DFT results

At the DFT (r2SCAN) level, WTaSi₂ in P6̄m2 (in the WMoSi₂ lattice) shows a density of states within about 0.2 eV of the Fermi level of 0.502 states/eV per atom, a mean Fermi velocity of 4.934 10⁵ m/s, a Drude plasma energy (mean over directions) of 5.089 eV, a Drude plasma energy (in the basal plane) of 4.810 eV, a Drude plasma energy (along c) of 5.605 eV and a resistivity times mean free path, ρλ (mean over directions) of 10.49 10⁻¹⁶ Ω m².